[HSE06] 4H-SiC (P63mc), B on C's site, 4H polytype, charge 0, spin 1/2, on the quasi-cubic site of C, about C1 symmetry, nucleus: Si with 3 C at 1.87 to 1.91 Å and 1 B at 1.97 Å, 1.97 Å from the atom with the most spin (remark: the isotropic part lacks core polarization): ²⁹Si A-tensor principal component of least magnitude = 0.85 MHz, ²⁹Si A-tensor principal component of second-largest magnitude = 2.95 MHz, largest-magnitude principal value of the ²⁹Si hyperfine tensor = -45.4 MHz
[HSE06] beta-silicon nitride, S on the N site (S_N), charge -2, spin 1/2, on the N site with 3 Si at a mean 1.74 Å, about C1 symmetry, nucleus: Si with 4 N at 1.70 to 1.75 Å, 5.49 Å from the atom with the most spin (remark: this charge is never the stable one; the isotropic part lacks core polarization): ²⁹Si A-tensor principal component of least magnitude = -18.4 MHz, ²⁹Si A-tensor principal component of second-largest magnitude = -18.5 MHz, largest-magnitude principal value of the ²⁹Si hyperfine tensor = -21.7 MHz